Au4In2Sb in R-3m, (10-11) surface, 9.4 Å film by r2SCAN -> vacuum work function 4.62 eV
TaNb2Si6(001) slab in C222, 13.1 Å thin film by MS-B86bl (remark: doubtful: it includes the strain energy of another functional's geometry) -> E_surf 2.37 J/m^2
Zr4PtIn2Ga in I4/mmm by SevenNet-l3i5 (machine-learned potential) (remark: doubtful: it relaxed to a cell whose proportions differ from the given one's by over 8%) -> bulk modulus B0 113 GPa
LiYS2(100) slab in I4_1/amd, 10.8 Å thin film by PBEsol -> VBM depth below vacuum 5.38 eV
Y3Pd2Mg in P4/mmm by HISS -> computed E_gap 0.00 eV
TaNb4Ga3(101) slab in I4/mcm, 4.5 Å thin film by PBEsol -> vacuum work function 4.05 eV
Y3Cu2Ga9 in C2/m, Al_{Ga} (6-fold site), 1/18 substitution by r2SCAN (remark: doubtful: the cells may differ in a second way, such as a distortion that only some of them made, so their differences needn't come from the stated change) -> lattice constant a 12.82 Å, unit-cell edge length b 9.907 Å, c-axis length 4.159 Å, average nearest-neighbor distance at the 6-coordinate dopant site 2.660 Å, ΔV/V (per-atom volumes) 0.304 %
In5AlSb6 in P3m1, S_{Sb} (site 4 of 6), 1/18 substitution by N12 (remark: doubtful: it includes the strain energy of another functional's geometry) -> substitutional energy 0.31 eV